crystal  space group  case  method  remark  result
inward diffusion of H at the Al-terminated γ-TiAl(110) surface  -  indices of the four-atom cell, 1.5 H atoms/nm², from its most stable site on the surface to that up to 2.15 Å deep, no tunneling  RPBE + harmonic transition-state theory on rescaled rev-vdW-DF2 geometries and vibrations  not checked against measurements  log10 k (k in s⁻¹) at 200 °C 2.7; log10 k (k in s⁻¹) at 300 °C 4.5; log10 k (k in s⁻¹) at 400 °C 5.8
bare NiO(100) surface  -  etch step CHF3(g) → CHF2 (near the surface, with no covalent bond to it) + F (on 1 Ni) (CHF3 breaking its C-F bond), 1.38 nm² supercell  rev-vdW-DF2//r2SCAN+rVV10  not checked against measurements; its electronic state is in doubt; no Hubbard U  activation energy from the adsorbed state 1.97 eV; energy of the TS referenced to the separated reactants 1.74 eV; energy barrier for the back reaction 0.30 eV; overall activation energy, taken as the largest climb from any state to a later one 1.97 eV
the gas-phase dissociative ionization e⁻ + Ir(NMe2)2 → Ir(NMe2)⁺ + NMe2 + 2 e⁻  -  -  r2SCAN-D4//ωB97X-D3(BJ)  not checked against measurements; a ground state's spin is unsure  thermodynamic threshold (T = 0 K) 10.65 eV
the gas-phase dissociative electron attachment e⁻ + Mo(CO)(N2) → Mo(N2)⁻ + CO  -  -  B2GP-PLYP-D3(BJ)//ωB97X-D3(BJ)  not checked against measurements; a ground state's spin is unsure  thermodynamic threshold (T = 0 K) 0.69 eV
diamond (111) face with all top-layer carbon atoms singly terminated by hydrogen  -  band of the C-H stretch of CH bonded to three C (5 modes per cell) at the reacting site before the step C-H* + MoO2Cl2 → C-MoO2Cl* + HCl, 0.9 nm² surface cell  GGA-PBEsol  -  avg. bond length (stretching bonds) 1.116 Å
otherwise clean Si(001)-2×1  -  reaction SnH2* → SnH* + H* (decomposition of an adsorbed fragment; the group's H moves to a surface Si atom that is two bonds from its site) bridging the two atoms of one dimer (Si and Si), 2.36 nm² cell  RPBE//r2SCAN+rVV10  not checked against measurements; the path was followed in a higher electronic state  energy change of the reaction -0.57 eV
polar orthorhombic HfO₂ (space group 29) with cation-site Er at 6.25% and compensating O vacancies on 1.56% of the O sublattice  -  ε_biax = 0%, (001) film, one Hf₃₀Er₂O₆₃ SQS, monodomain, axes: 1 long, 3 along P (P = 0 in fluorite)  GGA-PBEsol  not checked against measurements  piezoelectric tensor element e33 -1.24 C m⁻²; piezoelectric tensor element e31 -1.30 C m⁻²; piezoelectric tensor element e32 -1.32 C m⁻²; piezoelectric tensor element e15 -0.19 C m⁻²; piezoelectric tensor element e24 0.65 C m⁻²
gallium monoarsenide  -  F on the As site (F_As), most stable configuration of each charge state  DD-r2SCAN  -  relaxation volume of the defect with charge 0 -12.7 Å³; lower bound over defect orientations of the formation energy change per unit tensile biaxial strain in the (001) plane, defect charge 0 -4 meV/%; (dE_f/dε_∥)_max over orientations, (001) biaxial strain, tension positive, q = 0 213 meV/%; strain derivative of the defect formation energy for uniaxial stress along [110] (tensile strain positive), charge state 0, minimum over defect orientations -2 meV/%; highest slope of formation energy vs. tensile strain among defect orientations, uniaxial stress along [110], charge 0 132 meV/%
4H-carborundum  -  Fe on the Si site (Fe_Si), 4H phase, neutral defect on the Si h site  r²SCAN  -  d(Fe–C) for the 3 closest C atoms 1.90 Å; Fe–C bond-stretching force constant (3 nearest C neighbours) 9.8 eV/Å²; distance between Fe and its 4th closest C neighbour 1.92 Å; Fe–C stretching force constant for the 4th nearest C atom 9.9 eV/Å²
vacant Si site on the (112̄0) surface of C40-phase VSi₂ with mixed Si/V termination  -  unreconstructed surface, lowest-energy termination  GGA-PBEsol  not checked against measurements; its lowest form is V vacancy plus V on Si's site; may include the magnetism of the slab's underside; uses lower magnetic states in which it wasn't relaxed; this ideal face wouldn't be stable in equilibrium  effective formation energy, measured from the perfectly stoichiometric bulk crystal at 300 °C 1.33 eV
gallium-doped tetragonal Hf₀.₅Zr₀.₅O₂ (space group P42/nmc) with Ga on 6.25% of its cation sites and compensating vacancies on 1.56% of its O sites  -  Hf₁₅Zr₁₅Ga₂O₆₃ SQS supercell, one configuration, matched to the polar phase's (001) plane at -3% biaxial strain, own lowest-energy orientation  DFT-LDA  the same calculation in r2SCAN+rVV10 missed its lab check  film energy relative to the polar orthorhombic phase (Pca2_1) film -33.9 meV per formula unit
hexagonal osmium  P6₃/mmc  H hopping between interstitial positions, ∥ [001] (fastest axis), w/o tunneling  r2SCAN + harmonic transition-state theory  this method missed its lab check on activation energies  common logarithm of the diffusion constant in m² s⁻¹ at 100 °C -13.1; common logarithm of the diffusion constant in m² s⁻¹ at 400 °C -10.1; common logarithm of the diffusion constant in m² s⁻¹ at 800 °C -8.7; diffusion Ea (local Arrhenius slope, 400 °C) 0.50 eV; log10 of the diffusion pre-exponential factor D0 (m²/s) at 400 °C -6.3
amorphous In-Ga-Zn oxide (In:Ga:Zn = 5:1:3)  -  In atom (bonded to 5 O; 2.89 Å from the defect) at interstitial H (charge +1; as a hydroxyl; nearest metals Zn at 2.3 Å, In at 2.6 Å, In at 2.7 Å, In at 2.8 Å and In at 2.9 Å)  r²SCAN  not checked against measurements; a learned potential made the glass; without the cell's charged background, about 0.2 eV higher per unit of positive charge; with the core hole its sign may differ  initial-state In 1s binding energy relative to the average for indium in the defect-free film -0.28 eV; initial-state indium 1s core-electron binding energy minus that of the same atom without the defect -0.04 eV
dissociative ionization of gaseous OsBr₃ into OsBr₂ + Br⁺ + 2 e⁻ by electron impact  -  -  ωB97M-V//ωB97X-D3(BJ)  not checked against measurements  thermodynamic threshold (T = 0 K) 14.04 eV
substitutional Pt at the Si site 0.3 Å below the Ni/Si-terminated NiSi(111) surface  -  axes chosen so that b < a < c  RPBE on rescaled rev-vdW-DF2 geometries  the same calculation in rev-vdW-DF2 missed its lab check on pure metals  energy to replace one silicon atom with platinum using the elemental solids as reservoirs 0.40 eV; segregation energy ΔE_seg referenced to a like site 4.9 Å beneath the surface (negative values favour this site) -0.84 eV
hydroxylated monoclinic HfO2(-111), with 2.3 terminal OH and 2.3 bridging OH per nm²  -  C atom (bonded to 2 H, N and C; one of 2 alike) of intact adsorbed trimethyl(pyrrolidino)silane, coverage 0.76 per nm²  HSE06 ΔSCF on r2SCAN+rVV10 geometries  not checked against measurements  core-level C 1s binding-energy shift (relative to C bonded to 2 H, N and C in gaseous SiMe3(NC4H8)) -0.32 eV
cubic rocksalt (B1) Zn₀.₆₇Mg₀.₃₃O with 8.33% strontium substitution on the cation sublattice  -  stress-free, Zn₂₈Mg₁₆Sr₄O₄₈ SQS supercell, one configuration  DFT-LDA  not checked against measurements  a-axis lattice parameter 4.283 Å
Pb  Fm-3m  step along [011] on the (100) surface, unreconstructed, one layer high, from the vicinal (9 -1 1) surface with terraces 15.7 Å wide  RPBE on rescaled PBEsol geometries  the same calculation in r2SCAN+rVV10 missed its lab check; not converged with the slab's thickness or the k-mesh  energy to form one repeat length of step edge 52 meV; step energy per unit length 14.5 meV/Å
Ge-doped, O-deficient polar orthorhombic Pca2_1 Hf₀.₅Zr₀.₅O₂ with Ge on 3.12% of cation sites and uncompensated vacancies on 1.56% of O sites  -  stress-free, Zr₁₆Hf₁₅GeO₆₃ SQS supercell, one configuration  r2SCAN+rVV10  -  average Z*_Born(Ge) 3.02 e; average Z*_Born(Hf) 5.26 e; average Z*_Born(Zr) 5.32 e; average Z*_Born(O) -2.65 e
Mg_i in amorphous Si₃N₄  -  q = 0, ensemble mean over amorphous models, lowest-energy site in each  r²SCAN  a learned potential made the glass; the guest binds to a flaw of the glass in some cells  QB(Mg) 1.72 e; N↑ − N↓ 0 Bohr magnetons
α-Al₂O₃(0001) (hydroxylated, bridging OH: 15.3 nm⁻²)  -  band of the bend of OH bonded to two Al (mixed with the symmetric N-C stretch of CH3 bonded to N; rock of CH3 bonded to N; the higher in wavenumber of 2 such; 2 modes per cell) at the reacting site after the step O-H* + SiMe2(NMe2)2 → O-SiMe2(NMe2)* + HNMe2, 1.4 nm² surface cell  r2SCAN+rVV10  not checked against measurements; the product may have lower forms  integrated IR absorption intensity per cell, polarised along the surface normal 21 km/mol
a-InGaZnO (In:Ga:Zn = 4:1:1)  -  nearest metal to an H on metal at interstitial H (charge -1)  LAK ΔSCF on r2SCAN geometries  not checked against measurements; a learned potential made the glass; some sites aren't minima in HSE06; some sites include a lasting rearrangement of the glass; most sites probably have a lower form  In 3d binding energy shift scatter (1σ, 11 sites where the selected atom is In) 0.19 eV
BCC Mo(110)/FCC Cu(111) contact with 7.8 × 10¹⁴ atoms/cm² of interfacial nitrogen  -  stacking from bottom to top, 11:14 coincidence cell, strain ≤ 1.7%, close-packed rows rotated by 4° from one crystal to the next  r²SCAN  an idealized interface  mean net atomic charge of interlayer N (Bader analysis) -1.45 e; nearest-neighbour N–Cu spacing (minimum) 1.98 Å; nearest-neighbour N–Mo spacing (minimum) 1.95 Å
isolated neutral Br–Cs diatomic system  -  lowest unrestricted SCF solution located  scalar-relativistic r2SCAN  -  ⟨S^2⟩ at 0.7 Å separation 2.00; ⟨S^2⟩ at 0.8 Å separation 2.00; ⟨S^2⟩ at 0.9 Å separation 2.00; ⟨S^2⟩ at 1 Å separation 2.00; ⟨S^2⟩ at 1.1 Å separation 2.00; ⟨S^2⟩ at 1.2 Å separation 2.00